DFT results

cleavage of the In–Sb bond by HBr in water for the InCl2(H2O)-SbH2 cluster model of InSb, 3 extra explicit H2O, [preassociated etchant] = 1 M, via initial coordination of the entering group to the metal
functional: LC-ωPBE-D3(BJ)/SMD//B3LYP-D4
remark: this method missed its lab check; includes the metal's uptake of water; the metal may hold too few waters
G_rel of the 3rd TS (In-Sb bond-breaking step, T = 25 °C, zero at isolated reactants): 10.0 kJ/mol

Si-O bond breaking by H2O in the water-solvated Si(OSiH3)F2-OSiH3 cluster model of SiO2, extra explicit H2O: 2, medium: pure water, mechanism: associative
functional: ωB97M-V/C-PCM//B3LYP-D4
remark: this method missed its lab check; in ωB97M-V/SMD it lies below a neighboring minimum, so is no barrier from that side
G(TS3, H transfer) − G(isolated reactants) at 25 °C: 50.6 kJ/mol
free energy of the Si–O bond-breaking transition state TS4 relative to the isolated reactants at 25 °C: 46.1 kJ/mol

cleavage of the Si–O bond by H3PO4 in water for the Si(OH)2F-OSiH3 cluster model of SiO2, microsolvated by 2 extra waters, 1 mol/L etchant, associative route
functional: PBE0-D3(BJ)/SMD//B3LYP-D4
remark: this method missed its lab check; in ωB97M-V/SMD it lies below a neighboring minimum, so is no barrier from that side
G_rel of the 3rd TS (Si-O bond-breaking step, T = 25 °C, zero at isolated reactants): 49.6 kJ/mol

aqueous Si-N bond scission in Si(SiH3)2(NH2)-NHSiH3, a silicon-rich nitride cluster, by HF, microsolvated by 3 extra waters, 1 mol/L etchant, associative route
functional: r²SCAN-D4/SMD//B3LYP-D4
remark: this method missed its lab check; no saddle was found, so a constrained structure stands in for it; in ωB97M-V/SMD it lies below a neighboring minimum, so is no barrier from that side
G_rel of the 3rd TS (Si-N bond-breaking step, T = 25 °C, zero at isolated reactants): -2.5 kJ/mol